Crystal, Symmetry, Case, Functional, Result
rutile-type manganese(II) fluoride, -, -, DFT (HSE06), energy gap E_g of the HSE06 starting point for one-shot GW 4.77 eV
RbLaO2, R-3m, -, r2SCAN, volumetric mass density 5.38 g/cm^3; ΔE vs. competing phases -102 meV/atom; atomization energy per atom 5.42 eV/atom
potassium hexafluorohafnate, Fm-3m, -, r2SCAN+rVV10, volume per atom 16.3 Å^3/atom
PbBi2O6, P-31m, -, HSE06, theoretical minimum direct energy gap 1.81 eV
MgCrP2O7, P2, -, r2SCAN+U, magnetic moment per atom 0.00 μB/atom
Mn2FeIr5B2, P4/mbm, -, r2SCAN, E_form -0.39 eV/atom
LiNi3Ti2O9, P1, -, r2SCAN+U, magnetic moment per atom 0.20 μB/atom
SrNi2Si2, I4/mmm, non-spin-polarized, r2SCAN, volume per atom 16.7 Å^3/atom